{"formula": "Al1 N1", "case": "complex formed by Zr at the Al position and Ca at the Al position (ZrAl–CaAl), charge -1, spin 1/2, about Cs symmetry, nucleus: N with 4 Al at 1.92 to 1.95 Å and 1 Zr at 2.73 Å, 2.73 Å from the atom with the most spin", "xc": "HSE06", "remark": "rough, as it's sensitive to the k-mesh", "principal ¹⁴N hyperfine value (smallest in size) [MHz]": 2.20, "principal ¹⁴N hyperfine value (middle in size) [MHz]": 2.33, "principal ¹⁴N hyperfine value (largest in size) [MHz]": 4.52, "core-polarization part of the isotropic ¹⁴N hyperfine coupling [MHz]": -0.25}